First-principles data

crystal	space group	method	remark	highest optical phonon frequency at Γ [cm^-1]
In2AlGaP3As	Pmm2	PBE	without LO-TO splitting	378